| Compound | System | Functional | Remark | Result |
|---|---|---|---|---|
| wurtzite AlN alloyed with Ca and Zr at 16.7% and 16.7% of the cation sites, respectively | (0001) film at +2% biaxial strain, one quasi-random Al32Ca8Zr8N48 cell, single domain | DFT-PBEsol | not checked against measurements | piezoelectric coefficient e33 2.46 C/m2; piezoelectric coefficient e31 -0.58 C/m2; piezoelectric coefficient e15 -0.20 C/m2; piezoelectric modulus e31,f of a laterally clamped film -2.20 C/m2 |
| vacancy-compensated Zn-doped wurtzite AlN (Zn on 12.5% of cation sites, vacancies on 4.17% of N sites) | stress-free, one quasi-random Al42Zn6N46 cell, single domain | DFT (LDA) | not checked against measurements | piezoelectric coefficient e33 1.57 C/m2; piezoelectric coefficient e31 -0.60 C/m2; piezoelectric coefficient e15 -0.36 C/m2; piezoelectric modulus e31,f of a laterally clamped film -1.11 C/m2 |
| wurtzite Zn0.67Mg0.33O with Li on 4.17% of the cation sites and compensating vacancies on 2.08% of the O sites | stress-free, one quasi-random Zn30Mg16Li2O47 cell, single domain | DFT-PBEsol | not checked against measurements | piezoelectric coefficient e33 1.42 C/m2; piezoelectric coefficient e31 -0.61 C/m2; piezoelectric coefficient e15 -0.44 C/m2; piezoelectric modulus e31,f of a laterally clamped film -1.40 C/m2 |
| Hf0.5Zr0.5O2:Ga (Pca2₁, 6.25% cation-site substitution, 1.56% of O sites vacant for charge balance) | stress-free, one quasi-random Hf15Zr15Ga2O63 cell, single domain, axis 1 the long one and 3 along the polarization as counted from fluorite | r2SCAN+rVV10 | not checked against measurements | piezoelectric coefficient e33 -1.24 C/m2; piezoelectric coefficient e31 -1.51 C/m2; piezoelectric coefficient e32 -1.61 C/m2; piezoelectric coefficient e15 -0.23 C/m2; piezoelectric coefficient e24 0.89 C/m2 |
| wurtzite ZnO alloyed with Li and B at 16.7% and 16.7% of the cation sites, respectively | stress-free, one quasi-random Zn32Li8B8O48 cell, single domain | DFT (r2SCAN) | not checked against measurements | piezoelectric coefficient e33 1.22 C/m2; piezoelectric coefficient e31 -0.44 C/m2; piezoelectric coefficient e15 -0.35 C/m2; piezoelectric modulus e31,f of a laterally clamped film -1.04 C/m2 |
| O-deficient orthorhombic Pca2_1 Hf0.5Zr0.5O2 with uncompensated vacancies on 4.69% of the O sites | stress-free, one quasi-random Hf16Zr16O61 cell, single domain, axis 1 the long one and 3 along the polarization as counted from fluorite | r2SCAN+rVV10 | not checked against measurements | piezoelectric coefficient e33 -2.02 C/m2; piezoelectric coefficient e31 -1.34 C/m2; piezoelectric coefficient e32 -1.55 C/m2; piezoelectric coefficient e15 -0.19 C/m2; piezoelectric coefficient e24 0.67 C/m2 |
| wurtzite GaN with Mg on 4.17% of the cation sites and O on 4.17% of the anion sites | stress-free, one quasi-random Ga46Mg2N46O2 cell, single domain | r2SCAN+rVV10 | not checked against measurements | piezoelectric coefficient e33 0.84 C/m2; piezoelectric coefficient e31 -0.46 C/m2; piezoelectric coefficient e15 -0.32 C/m2; piezoelectric modulus e31,f of a laterally clamped film -0.67 C/m2 |
| scandium-doped wurtzite GaN (16.7% of cation sites) | (0001) film at +1% biaxial strain, one quasi-random Ga40Sc8N48 cell, single domain | DFT (r2SCAN) | not checked against measurements | piezoelectric coefficient e33 1.36 C/m2; piezoelectric coefficient e31 -0.39 C/m2; piezoelectric coefficient e15 -0.21 C/m2; piezoelectric modulus e31,f of a laterally clamped film -0.89 C/m2 |
| HfO2:Mn (Pca2₁, 3.12% cation-site substitution, 1.56% of O sites vacant for charge balance) | stress-free, one quasi-random Hf31MnO63 cell, single domain, axis 1 the long one and 3 along the polarization as counted from fluorite | DFT (r2SCAN) | not checked against measurements | piezoelectric coefficient e33 -1.15 C/m2; piezoelectric coefficient e31 -1.69 C/m2; piezoelectric coefficient e32 -1.42 C/m2; piezoelectric coefficient e15 -0.27 C/m2; piezoelectric coefficient e24 0.59 C/m2 |
| La/Ta co-substituted Pca2₁ HfO2 (La on 6.25% of cation sites, Ta on 6.25% of cation sites) | (001) film at 0% biaxial strain, one quasi-random Hf28La2Ta2O64 cell, single domain, axis 1 the long one and 3 along the polarization as counted from fluorite | DFT (LDA) | not checked against measurements | piezoelectric coefficient e33 -1.61 C/m2; piezoelectric coefficient e31 -1.42 C/m2; piezoelectric coefficient e32 -1.31 C/m2; piezoelectric coefficient e15 -0.16 C/m2; piezoelectric coefficient e24 0.76 C/m2 |
| polar orthorhombic (Pca21) HfO2 with Lu on 6.25% of the cation sites and Ta on 6.25% of the cation sites | stress-free, one quasi-random Hf28Lu2Ta2O64 cell, single domain, axis 1 the long one and 3 along the polarization as counted from fluorite | r2SCAN+rVV10 | not checked against measurements | piezoelectric coefficient e33 -1.39 C/m2; piezoelectric coefficient e31 -1.63 C/m2; piezoelectric coefficient e32 -1.43 C/m2; piezoelectric coefficient e15 -0.23 C/m2; piezoelectric coefficient e24 0.66 C/m2 |
| gadolinium-doped wurtzite Al0.75Sc0.25N (12.5% of cation sites) | stress-free, one quasi-random Al30Sc12Gd6N48 cell, single domain | DFT (LDA) | not checked against measurements | piezoelectric coefficient e33 2.75 C/m2; piezoelectric coefficient e31 -0.80 C/m2; piezoelectric coefficient e15 -0.32 C/m2; piezoelectric modulus e31,f of a laterally clamped film -2.64 C/m2 |
| Pca2₁ ZrO2 with 25% Sn on the cation sites | stress-free, one quasi-random Zr24Sn8O64 cell, single domain, axis 1 the long one and 3 along the polarization as counted from fluorite | DFT (r2SCAN) | not checked against measurements | piezoelectric coefficient e33 -2.96 C/m2; piezoelectric coefficient e31 -4.93 C/m2; piezoelectric coefficient e32 -2.69 C/m2; piezoelectric coefficient e15 -0.69 C/m2; piezoelectric coefficient e24 0.31 C/m2 |
| polar orthorhombic (Pca2_1) HfO2, Al on 6.25% of cation sites, compensating O vacancies on 1.56% of O sites, uncompensated O vacancies on 1.56% of O sites | stress-free, one quasi-random Hf30Al2O62 cell, single domain, axis 1 the long one and 3 along the polarization as counted from fluorite | hybrid DFT (HSE06) | not checked against measurements | piezoelectric coefficient e33 -1.29 C/m2; piezoelectric coefficient e31 -1.96 C/m2; piezoelectric coefficient e32 -1.31 C/m2; piezoelectric coefficient e15 -0.43 C/m2; piezoelectric coefficient e24 0.70 C/m2 |
| gadolinium-doped wurtzite GaN (33.3% of cation sites) | (0001) film at -2% biaxial strain, one quasi-random Ga32Gd16N48 cell, single domain | DFT-PBEsol | not checked against measurements | piezoelectric coefficient e33 1.01 C/m2; piezoelectric coefficient e31 -0.72 C/m2; piezoelectric coefficient e15 -0.54 C/m2; piezoelectric modulus e31,f of a laterally clamped film -1.22 C/m2 |
| wurtzite AlN with Zn on 16.7% of the cation sites and Zr on 16.7% of the cation sites | (0001) film at +2% biaxial strain, one quasi-random Al32Zn8Zr8N48 cell, single domain | DFT (r2SCAN) | not checked against measurements | piezoelectric coefficient e33 2.57 C/m2; piezoelectric coefficient e31 -0.50 C/m2; piezoelectric coefficient e15 -0.16 C/m2; piezoelectric modulus e31,f of a laterally clamped film -1.82 C/m2 |
| HfO2:Lu (Pca2₁, 18.8% cation-site substitution, 4.69% of O sites vacant for charge balance) | stress-free, one quasi-random Hf26Lu6O61 cell, single domain, axis 1 the long one and 3 along the polarization as counted from fluorite | r2SCAN+rVV10 | not checked against measurements; the polar phase is strongly distorted; a more distorted form of the stress-free polar phase is lower | piezoelectric coefficient e33 0.32 C/m2; piezoelectric coefficient e31 1.17 C/m2; piezoelectric coefficient e32 -0.07 C/m2; piezoelectric coefficient e15 0.42 C/m2; piezoelectric coefficient e24 0.92 C/m2 |
| wurtzite GaN alloyed with Mg and Ti at 8.33% and 8.33% of the cation sites, respectively | (0001) film at -2% biaxial strain, one quasi-random Ga40Mg4Ti4N48 cell, single domain | DFT (r2SCAN) | not checked against measurements | piezoelectric coefficient e33 0.60 C/m2; piezoelectric coefficient e31 -0.59 C/m2; piezoelectric coefficient e15 -0.35 C/m2; piezoelectric modulus e31,f of a laterally clamped film -0.76 C/m2 |
| charge-compensated Gd/Ti co-doped polar orthorhombic HfO2 (Pca2_1) with Gd on 12.5% and Ti on 6.25% of cation sites and vacancies on 3.12% of O sites | stress-free, one quasi-random Hf26Gd4Ti2O62 cell, single domain, axis 1 the long one and 3 along the polarization as counted from fluorite | DFT (LDA) | not checked against measurements; the polar phase is strongly distorted | piezoelectric coefficient e33 -0.69 C/m2; piezoelectric coefficient e31 -0.37 C/m2; piezoelectric coefficient e32 -0.53 C/m2; piezoelectric coefficient e15 0.11 C/m2; piezoelectric coefficient e24 0.75 C/m2 |
| polar orthorhombic (Pca21) ZrO2 with In on 12.5% of the cation sites and compensating vacancies on 3.12% of the O sites | stress-free, one quasi-random Zr28In4O62 cell, single domain, axis 1 the long one and 3 along the polarization as counted from fluorite | hybrid DFT (HSE06) | not checked against measurements | piezoelectric coefficient e33 -1.34 C/m2; piezoelectric coefficient e31 -1.85 C/m2; piezoelectric coefficient e32 -1.58 C/m2; piezoelectric coefficient e15 -0.22 C/m2; piezoelectric coefficient e24 0.60 C/m2 |
| AlN (wurtzite, anion-site occupancy: C 4.17%, O 4.17%) | stress-free, Al48C2N44O2 cell, single domain | r2SCAN+rVV10 | not checked against measurements | piezoelectric coefficient e33 1.59 C/m2; piezoelectric coefficient e31 -0.60 C/m2; piezoelectric coefficient e15 -0.30 C/m2; piezoelectric modulus e31,f of a laterally clamped film -1.07 C/m2 |
| ZnO in the wurtzite structure | stress-free, single domain | DFT-PBEsol | - | piezoelectric coefficient e33 1.25 C/m2; piezoelectric coefficient e31 -0.65 C/m2; piezoelectric coefficient e15 -0.50 C/m2; piezoelectric modulus e31,f of a laterally clamped film -1.28 C/m2 |
| Y/Nb co-substituted Pca2₁ HfO2 (Y on 12.5% of cation sites, Nb on 12.5% of cation sites) | stress-free, one quasi-random Hf24Y4Nb4O64 cell, single domain, axis 1 the long one and 3 along the polarization as counted from fluorite | r2SCAN+rVV10 | not checked against measurements | piezoelectric coefficient e33 -1.64 C/m2; piezoelectric coefficient e31 -2.01 C/m2; piezoelectric coefficient e32 -1.68 C/m2; piezoelectric coefficient e15 -0.30 C/m2; piezoelectric coefficient e24 0.76 C/m2 |
| Ca/W co-substituted Pca2₁ Hf0.5Zr0.5O2 (Ca on 6.25% of cation sites, W on 6.25% of cation sites) | stress-free, one quasi-random Hf14Zr14Ca2W2O64 cell, single domain, axis 1 the long one and 3 along the polarization as counted from fluorite | DFT-PBEsol | not checked against measurements | piezoelectric coefficient e33 -1.48 C/m2; piezoelectric coefficient e31 -1.85 C/m2; piezoelectric coefficient e32 -1.57 C/m2; piezoelectric coefficient e15 -0.26 C/m2; piezoelectric coefficient e24 0.72 C/m2 |